Calculated properties

| Formula | Symmetry | System | Theory | Result |
|---|---|---|---|---|
| tetradymite-type Sb2SeTe2 | R-3m | Ti substituting for Sb, 7.14% Ti | PBE0 | total magnetization of the cell 1 μB; maximum site-projected spin moment 0.038 μB |
| SnSi2Ge3 (100) surface | I-4m2, tetragonal | hydrogen-terminated film, 4.1 Å thick | PBE | conduction band minimum below the vacuum level 3.22 eV |